K2HF [P4/mmm], +1% biaxial strain in the (110) plane by WC => average electron effective mass 0.74 m_e
Ge3 N8 Si3 [C2] by PBEsol => average electron effective mass 0.37 m_e
tetragonal zinc difluoride, +1.6% [100] uniaxial strain by PBEsol+D3(BJ) => average electron effective mass 0.42 m_e
Pt1 S4 Sn1 [C2/m], (100) plane strained biaxially by -1% by LDA => average electron effective mass 0.38 m_e
spinel magnesium gallate [Fd-3m], (001) plane strained biaxially by -3% by LDA => average electron effective mass 0.30 m_e
AgNO3 [R-3c] by PBE (remark: doubtful) => average electron effective mass 3.22 m_e
Ca1 O2 Sr1 [P-6m2] by PBEsol => average electron effective mass 0.74 m_e
hexagonal diamond (carbon), (0001) plane strained biaxially by -2% by PBE => average electron effective mass 0.38 m_e [measured: unstrained C (diamond, Fd-3m): electron mass = 0.386 m_e (single crystal, conductivity, time-resolved cyclotron resonance)]
cubic BTO [Pm-3m], (001) plane strained biaxially by +1.5% by PBEsol => average electron effective mass 0.58 m_e [measured: unstrained BaTiO3 (P4mm): electron mass = 6.5 m_e]
silicon dioxide [Ima2], (100) plane strained biaxially by +2.25% by PBEsol => average electron effective mass 0.61 m_e [measured: SiO2 (amorphous): electron mass = 0.5 m_e (film, tunnelling effective mass, thermally grown thin oxide, Fowler-Nordheim tunnelling)]
Hf1 S1 Se1 [P3m1], (0001) plane strained biaxially by -1.5% by r2SCAN+D3(BJ) => average electron effective mass 0.49 m_e
perovskite cesium cadmium fluoride, +3.6% [001] uniaxial strain by PBE => average electron effective mass 0.41 m_e
MgSiO3 [Imm2], started as Imm2 by MS2 => average electron effective mass 0.37 m_e
Ba2CaHf3O9 [P4/mmm] by LDA => average electron effective mass 0.46 m_e
B1 Ga1 N4 Sc2 [P3m1] by PBE => average electron effective mass 0.32 m_e
ZrSi2C3 [P3m1], on the lattice of TiSi2C3 by LDA => average electron effective mass 0.52 m_e
potassium lutetium sulfide [R-3m] by PBE => average electron effective mass 0.54 m_e
C5 Si4 Sn1 [P3m1], -1% [1-100] uniaxial strain by PBE => average electron effective mass 0.37 m_e
Ba1 O6 Pb1 Zr2 [Amm2] by PBE => average electron effective mass 0.67 m_e
Al2 As3 In3 P2 [R3m] by r2SCAN => average electron effective mass 0.09 m_e
Mg3 O8 Zn5 [P3m1], +2% [1-100] uniaxial strain by PBEsol => average electron effective mass 0.24 m_e
Al1 As5 Ga6 P2 [R3m], +2% strain along [0001], no Poisson relaxation by PBEsol => average electron effective mass 0.05 m_e
Cl8 Mg1 Zn3 [Immm] by PBEsol => average electron effective mass 0.35 m_e
Cs1 Li1 N2 Sn1 [P-4m2], (001) plane strained biaxially by -0.5% by r2SCAN => average electron effective mass 0.24 m_e